Computed values

Task: estimate the HSE06-D3(BJ)//r2SCAN+rVV10 result for the etch step (*Ge)3Ge(OCH3) + HF(g) → (*Ge)2GeF(OCH3) + *GeH (HF breaking the Ge-Ge back bond) on (111) surface of germanium with one H atop every top-layer Ge atom (cell area 1.25 nm²) (remark: not checked against measurements).
Answer: E_ads before reaction (negative = bound) -0.55 eV and reaction energy referenced to the separated reactants 0.52 eV

Task: estimate the rev-vdW-DF2//r2SCAN+rVV10 result for the etch step (*Si)2(*SiH)Si• + IF5(g) → (*Si)2(*SiH)SiF + IF4(g) (the dangling bond taking F from IF5) on H/Si(100)-(2×1) with H-Si-Si-H dimers (in-plane cell area of 1.18 nm²) (remark: not checked against measurements).
Answer: adsorption energy E_ads before reaction (negative = exothermic) -0.33 eV